Simulation summary

Within r²SCAN, Sn2GaLa8 in No. 12 is found to have a mean atomic volume of 32.7 Å³ per atom.